formula	space group	system	theory	remark	result
Nb3TaRb4N8	P-4, #81	in the unit cell of K4TaNb3N8	DFT (PBEsol)	-	hole effective mass (harmonic mean over directions) 0.744 m_0; 50th-percentile optical transition energy 4.871 eV
LiICl2	P63/mmc, #194	-	DFT (PBEsol)	-	hole effective mass (harmonic mean over directions) 0.874 m_0; 50th-percentile optical transition energy 5.661 eV
W5MgSe8	F-43m, #216	-	MVS	doubtful	hole effective mass (harmonic mean over directions) 1.729 m_0
WOBr2I2	P1, #1	-	rev-vdW-DF2	doubtful	hole effective mass (harmonic mean over directions) 0.493 m_0
HgLi2GeS2Se2	Fmm2, #42	+1% isotropic strain within the (001) plane	WC	doubtful	hole effective mass (harmonic mean over directions) 1.062 m_0
SnBa2I6	R-3m, #166	-	DFT-LDA	doubtful	hole effective mass (harmonic mean over directions) 1.406 m_0
HfGeSeTe3	Cmc21, #36	-	rev-vdW-DF2	-	hole effective mass (harmonic mean over directions) 0.443 m_0
SrMoS4	I41/amd	+4.5% biaxial strain in the (001) plane, other dimensions held	TASK	-	hole effective mass (harmonic mean over directions) 2.377 m_0